Calculated properties

hydrogen-containing Σ = 3 (112)[1-10] symmetrical tilt boundary in face-centred cubic Cu, interstitial solute, areal density 3.19 nm⁻² / r2SCAN meta-GGA / minimum H-Cu distance: 1.72 Å / H solute Bader net charge: -0.27 e / expansion normal to the boundary relative to the clean boundary: 0.08 Å